Computed values

Calculations on a Ga atom (bonded to 4 O; to 5 O without the defect; 2.61 Å from the defect) at interstitial H (charge -1; as H on metal; nearest metals Ga at 1.5 Å, Ga at 2.6 Å, Ga at 2.8 Å, Ga at 3.1 Å and Zn at 3.1 Å) in amorphous Ga-Zn oxide (Ga:Zn = 2:1) with LAK on r2SCAN geometries (remark: such values missed their lab check; a learned potential made the glass; usually not the lowest form at this charge; includes a lasting rearrangement of the glass) yield a ⁷¹Ga C_Q of -17.2 MHz.
Calculations on a Ga atom (bonded to 5 O; 3.76 Å from the defect) at interstitial H (charge -1; as H on metal; nearest metals Ga at 1.7 Å, Ga at 1.8 Å, Ga at 2.7 Å, Ga at 3.2 Å and Ga at 3.2 Å) in amorphous In-Ga-O with In:Ga = 1:5 with HSE06 on r2SCAN geometries (remark: such values missed their lab check; a learned potential made the glass; usually not the lowest form at this charge) yield a ⁷¹Ga C_Q of 10.7 MHz.
With HSE06 on r2SCAN geometries, we obtain for a Ga atom (bonded to 4 O at 1.80 to 1.89 Å) in amorphous In-Ga oxide (In:Ga = 1:2) (defect-free, quenched sample 4) (remark: such values missed their lab check; a learned potential made the glass; the sign means little, as η is near 1) a ⁷¹Ga C_Q of 19.5 MHz.
With r2SCAN, we obtain for a Ga atom (bonded to 4 O; 2.73 Å from the defect) at interstitial H (charge -1; as H on metal; nearest metals Ga at 1.6 Å, Ga at 2.3 Å, Ga at 2.5 Å, Ga at 2.7 Å and Ga at 3.0 Å) in amorphous In-Ga-Zn oxide (In:Ga:Zn = 2:3:1) (remark: such values missed their lab check; a learned potential made the glass; usually not the lowest form at this charge; the sign means little, as η is near 1) a ⁷¹Ga C_Q of 20.6 MHz and an EFG asymmetry parameter η of 0.92.
Calculations on a Ga atom (bonded to 4 O; 3.57 Å from the defect) at an O vacancy holding one H (charge -1; as H on metal; the missing O was bonded to 1 In, 1 Ga and 1 Zn; nearest metals Ga at 1.5 Å, In at 1.8 Å, Zn at 2.3 Å, In at 3.4 Å and Ga at 3.6 Å) in a-In–Ga–Zn–O with cation ratio In:Ga:Zn = 1:4:1 with r2SCAN (remark: such values missed their lab check; a learned potential made the glass; metals trap two of the electrons, and in HSE06 such forms are almost never as stable as charge +1) yield a ⁷¹Ga C_Q of 14.9 MHz and an EFG asymmetry parameter η of 0.29.
With HSE06 on r2SCAN geometries, we obtain for a Ga atom (bonded to 4 O; 3.24 Å from the defect) at an O vacancy holding one H (charge -1; as H on metal; the missing O was bonded to 3 Ga; nearest metals Ga at 1.9 Å, Ga at 1.9 Å, Ga at 2.0 Å, Ga at 2.6 Å and Ga at 3.2 Å) in amorphous Ga2O3 (a-Ga2O3) (remark: such values missed their lab check; a learned potential made the glass; metals trap two of the electrons) a ⁷¹Ga C_Q of 7.2 MHz.
With HSE06 on r2SCAN geometries, we obtain for a Ga atom (bonded to 5 O; 3.94 Å from the defect) at interstitial H (charge -1; as H on metal; nearest metals In at 1.8 Å, Ga at 1.9 Å, Ga at 2.3 Å, In at 2.6 Å and Ga at 3.7 Å) in a-In–Ga–Zn–O with cation ratio In:Ga:Zn = 3:2:1 (remark: such values missed their lab check; a learned potential made the glass; usually not the lowest form at this charge; includes a lasting rearrangement of the glass; the sign means little, as η is near 1) a ⁷¹Ga C_Q of -11.1 MHz.
With HSE06 on r2SCAN geometries, we obtain for a Ga atom (bonded to 5 O; 2.51 Å from the defect) at interstitial H (charge -1; as a hydroxyl; nearest metals Zn at 2.4 Å, Zn at 2.5 Å, Ga at 2.5 Å, In at 2.8 Å and Ga at 3.0 Å) in a-In–Ga–Zn–O with cation ratio In:Ga:Zn = 2:1:3 (remark: such values missed their lab check; a learned potential made the glass; metals trap two of the electrons, and in HSE06 such forms are almost never as stable as charge +1; includes a lasting rearrangement of the glass) a ⁷¹Ga C_Q of 13.7 MHz.
Calculations on a Ga atom (bonded to 4 O; 3.91 Å from the defect) at interstitial H (charge -1; as a hydroxyl; nearest metals Ga at 2.4 Å, In at 2.5 Å, In at 2.6 Å, Ga at 2.6 Å and Ga at 2.8 Å) in amorphous In-Ga oxide (In:Ga = 1:1) with LAK on r2SCAN geometries (remark: such values missed their lab check; a learned potential made the glass; it may ionize in a larger cell; metals trap two of the electrons, and in HSE06 such forms are almost never as stable as charge +1; includes a lasting rearrangement of the glass) yield a ⁷¹Ga C_Q of -10.2 MHz.
Calculations on a Ga atom (bonded to 4 O; 3.82 Å from the defect) at an O vacancy (charge 0; the missing O was bonded to 1 Ga and 3 Zn; nearest metals Zn at 1.4 Å, Ga at 1.7 Å, Zn at 2.5 Å, Zn at 2.7 Å and Zn at 2.8 Å) in amorphous Ga-Zn-O with Ga:Zn = 1:2 with LAK on r2SCAN geometries (remark: such values missed their lab check; a learned potential made the glass) yield a ⁷¹Ga C_Q of 20.0 MHz.
Calculations on a Ga atom (bonded to 5 O; 3.87 Å from the defect) at an O vacancy holding two H (charge +2; as one H on metal and a hydroxyl; the missing O was bonded to 3 Ga; nearest metals Ga at 1.8 Å, Ga at 2.0 Å, Ga at 2.2 Å, Ga at 3.1 Å and Zn at 3.6 Å) in amorphous Ga-Zn-O with Ga:Zn = 5:1 with HSE06 on r2SCAN geometries (remark: such values missed their lab check; a learned potential made the glass) yield a ⁷¹Ga C_Q of 30.7 MHz.
With r2SCAN, we obtain for a Ga atom (bonded to 4 O; 3.97 Å from the defect) at an O vacancy (charge 0; the missing O was bonded to 1 In and 2 Ga; nearest metals Ga at 1.6 Å, In at 1.9 Å, Ga at 2.4 Å, Zn at 2.8 Å and In at 3.6 Å) in a-In–Ga–Zn–O with cation ratio In:Ga:Zn = 1:2:1 (remark: such values missed their lab check; a learned potential made the glass) a ⁷¹Ga C_Q of -17.8 MHz and an EFG asymmetry parameter η of 0.69.
With LAK on r2SCAN geometries, we obtain for a Ga atom (bonded to 4 O; 3.29 Å from the defect) at interstitial H (charge -1; as H on metal; nearest metals Zn at 1.6 Å, Zn at 2.2 Å, Zn at 2.4 Å, Zn at 2.8 Å and Ga at 2.8 Å) in amorphous Ga-Zn-O with Ga:Zn = 1:1 (remark: such values missed their lab check; a learned potential made the glass; usually not the lowest form at this charge; includes a lasting rearrangement of the glass) a ⁷¹Ga C_Q of -17.0 MHz.
Calculations on a Ga atom (neighbours O at 1.83, 1.85 and 1.87 Å; H at 1.61 Å; nearest metal Zn at 2.97 Å; 1.61 Å from the defect) at an O vacancy holding one H (charge -1; as H on metal; the missing O was bonded to 1 In, 1 Ga and 2 Zn; nearest metals Ga at 1.9 Å, Zn at 2.1 Å, In at 2.4 Å, Zn at 2.6 Å and In at 3.3 Å) in amorphous In-Ga-Zn oxide (In:Ga:Zn = 1:1:4) with r2SCAN (remark: such values missed their lab check; a learned potential made the glass; it may ionize in a larger cell; metals trap two of the electrons, and in HSE06 such forms are almost never as stable as charge +1; the sign means little, as η is near 1) yield a ⁷¹Ga C_Q of -7.1 MHz and an EFG asymmetry parameter η of 0.97.
Calculations on a Ga atom (bonded to 5 O; 3.47 Å from the defect) at an O vacancy (charge 0; the missing O was bonded to 2 In and 1 Ga; nearest metals Ga at 1.6 Å, In at 2.0 Å, In at 2.6 Å, In at 3.1 Å and In at 3.4 Å) in amorphous In-Ga-O with In:Ga = 2:1 with LAK on r2SCAN geometries (remark: such values missed their lab check; a learned potential made the glass) yield a ⁷¹Ga C_Q of -10.1 MHz.
With r2SCAN, we obtain for a Ga atom (bonded to 4 O; 3.25 Å from the defect) at an O vacancy (charge +2; the missing O was bonded to 2 In and 1 Ga; nearest metals Ga at 2.0 Å, In at 2.2 Å, In at 2.5 Å, Ga at 3.3 Å and Zn at 3.6 Å) in a-In–Ga–Zn–O with cation ratio In:Ga:Zn = 2:1:2 (remark: such values missed their lab check; a learned potential made the glass; includes a lasting rearrangement of the glass) a ⁷¹Ga C_Q of 31.5 MHz and an EFG asymmetry parameter η of 0.46.
Calculations on a Ga atom (bonded to 4 O; 2.58 Å from the defect) at an O vacancy holding one H (charge -1; as H on metal; the missing O was bonded to 1 In, 1 Ga and 2 Zn; nearest metals Zn at 1.5 Å, Ga at 1.7 Å, Zn at 2.0 Å, In at 2.6 Å and Ga at 3.5 Å) in amorphous In-Ga-Zn oxide (In:Ga:Zn = 1:3:6) with HSE06 on r2SCAN geometries (remark: such values missed their lab check; a learned potential made the glass; metals trap two of the electrons, and in HSE06 such forms are almost never as stable as charge +1; the sign means little, as η is near 1) yield a ⁷¹Ga C_Q of -23.1 MHz.